Simulation summary

* cobalt platinum zinc oxide CoPtZnO4 (space group Imma): optB88-vdW calculated band gap Eg 0.0 eV